alpha-quartz SiO$_{2}$ (space group P3$_{2}$21), $\mathrm{H_{i}}$-$\mathrm{C_{O}}$, net magnetization 0 μB (q = +1), 1 μB (q = 0) by HSE06 (remark: such energies were too low in their lab check) → vertical emission energy for radiative electron capture at charge state +1 5.09 eV, vertical defect-to-conduction-band transition energy, initial charge 0 7.26 eV, E$_{em}$^vert (h⁺ capture, initial q = 0) 0.56 eV, vertical photoionization energy for hole emission from charge state +1 2.73 eV
monoclinic HfO2 (space group P21/c), F on O's site, charge -1, at a 3-fold site of O, C1 symmetry by r²SCAN → average distance between the defect F atom and 2 neighboring Hf atoms 2.199 angstrom, total spin magnetic moment 0 μ_B
gaseous CHF2CH2, name: 2,2-difluoroethyl radical by binary-encounter-Bethe (BEB) theory on Hartree-Fock orbitals with an ωB97M-V threshold (remark: not checked against measurements) → electron ionization (EI) cross-section peak energy 102 eV
melt-quenched amorphous InGaZnO$_{4}$ (quench rate 270 K/ps), O atom (bonded to 1 In, 1 Ga and 1 Zn; 2.88 Å from the defect) at interstitial H (charge -1; as H on metal; nearest metals Ga at 1.6 Å, Ga at 2.0 Å, In at 2.6 Å, Zn at 3.5 Å and Zn at 3.5 Å) by r²SCAN (remark: not checked against measurements; a learned potential made the glass; usually not the lowest form at this charge; without the cell's charged background, about 0.2 eV higher per unit of positive charge; with the core hole its sign may differ) → O 1s binding energy shift in the initial-state approximation, relative to the O mean in the pristine film -0.50 eV, O 1s BE shift (initial state only, same atom, defective minus pristine) -0.06 eV
gas-phase ion-pair formation e⁻ + MoPhCl5 → MoCl5⁻ + Ph⁺ + e⁻ by r²SCAN-D4//ωB97X-D3(BJ) (remark: not checked against measurements) → 0 K thermochemical limit for the reaction 5.17 eV
a-TiO$_{2}$ with an OH site density of 4.1 sites/nm², reaction [C4H10O3P]H* + Hf(NMe2)4 → [C4H10O3P]Hf(NMe2)3* + HNMe2 (Hf(NMe2)4 = tetrakis(dimethylamido)hafnium) at a full inhibitor layer of butylphosphonic acid (bound by BuPO3H2 + OH* → PC4H10O3* + H2O; 3.4 per nm²), less one molecule per cell,, supercell area 1.46 nm², p$_{gas}$ = 10 Pa by transition-state theory on r²SCAN+rVV10 (remark: not checked against measurements; an upper limit; one patch of a glass that a learned potential made; the reference layer relaxed to a lower form; with estimated vibrations) → log₁₀ of the net reaction rate per surface site (s⁻¹) at 150 °C, side reactions ignored 4.1, log₁₀ of the net reaction rate per surface site (s⁻¹) at 250 °C, side reactions ignored 4.1, log₁₀ of the net reaction rate per surface site (s⁻¹) at 350 °C, side reactions ignored 4.0
CH$_{3}$OH adsorbed on the (0001) face of ruthenium already covered with 1.9 cyclopentadienyl ligands per square nanometer, cell cross-section 1.59 nm^2 by rev-vdW-DF2 (remark: this method missed its lab check on clean surfaces) → E$_{ads}$ (negative if bound) -0.60 eV
InAs, $\mathrm{Ti_{In}}$, using elemental reference phases for the atomic chemical potentials by HSE06 (remark: a hybrid suits this metal reservoir poorly; not checked against measurements) → formation energy for E$_{F}$ in the middle of the band gap -0.20 eV, equilibrium charge state for a mid-gap Fermi level 1 e, defect formation energy ΔH$_{D}$,q (q = +1, E$_{F}$ = E$_{V}$) -0.41 eV, defect formation energy ΔH$_{D}$,q (q = 0, E$_{F}$ = E$_{V}$) -0.12 eV
SrNiSi$_{3}$ (space group I4mm), at the r2SCAN equilibrium geometry by r²SCAN + SOC + Boltzmann transport with a constant relaxation time (remark: the same calculation in r2SCAN missed its lab check on Hall coefficients for a constant mean free path) → 295 K ordinary Hall coeff. (low field, B along a, − for electrons, + for holes) 2.23 ×10⁻¹⁰ m³/C, ordinary part of the weak-field Hall coefficient at 295 K for H//c (R$_{H}$ < 0 if electron-like) 2.48 ×10⁻¹⁰ m³/C, low-field ordinary Hall constant at 295 K, averaged over field directions (positive if hole-like) 2.32 ×10⁻¹⁰ m³/C
gaseous Al(C17H32N3)(Me)2 (C17H32N3 has SMILES CCN(CC)C(=NC1CCCCC1)[N-]C1CCCCC1), from the crystal with space group C2/c, 2 formula units per primitive cell by rev-vdW-DF2 → molecular dipole moment 4.93 D, lowest vibrational frequency in the harmonic approximation 22 1/cm, mean distance between bonded aluminum and nitrogen atoms 1.952 angstrom, mean distance between bonded aluminum and carbon atoms 1.976 angstrom
O vacancy near the interface of monoclinic-phase HfO$_{2}$(001) on an amorphous SiO$_{2}$ layer, at a depth of 3.4 Å in amorphous SiO$_{2}$ from interface 1, 2-fold coordinated by Si by r²SCAN (remark: one site in one model; a metastable level in HSE06; the same calculation in HSE06 missed its lab check) → thermodynamic transition level ε(+2/+1) referenced to the valence band maximum of monoclinic HfO$_{2}$ 1.81 eV, thermodynamic transition level ε(+1/0) referenced to the valence band maximum of monoclinic HfO$_{2}$ 1.34 eV
monoclinic ZrO2 (space group P21/c), Si on Zr's site, net spin 1 μB at charge +1 and 0 μB at charge 0, in a metastable form at charge 0 by HISS (remark: it has rearranged away from the named sites; such values missed their lab check) → PL FWHM (0 K, electron capture, initial charge +1) 0.62 eV